{"compound": "ScOs4Si2", "space_group": "P4_2/mnm", "system": "interstitial helium", "method": "r2SCAN", "remark": "in a cell of 28 atoms", "He binding energy (one added atom) [eV]": -2.72, "change in cell volume induced by one extra helium atom [Å^3]": 4.8}
{"compound": "NaSc3In2Se6", "space_group": "Cmcm", "method": "r2SCAN", "net magnetic moment μ [μB per atom]": 0.0}